First-principles data

Compound, Functional, Shortest bond from adsorbate Ni to surface Al [Å], Shortest bond from adsorbate Ni to surface Ni [Å], Shortest bond from adsorbate C to surface Al [Å], Longest C-C bond length within the adsorbate [Å], Longest Ni-C bond length within the adsorbate [Å]
Ni(CH2CHCH2)Cp adsorbed on Al-terminated NiAl(100), rev-vdW-DF2, 2.32, 2.68, 2.04, 1.56, 2.17